Computed values

Task: estimate the r2SCAN result for Hf3Pd2Pb3 [P-62m].
Answer: formation energy -0.30 eV/atom

Task: estimate the r2SCAN+D3(BJ) result for La4PdCuZn2 [P-6m2].
Answer: bulk modulus 26 GPa